formula, symmetry, case, functional, net spin moment of the cell [μB], largest spin moment on one atom [μB]
orthorhombic Ba2CuF6, Cmce, "neutral Cu vacancy, 36 atoms/cell", optPBE-vdW, 2.999, 0.911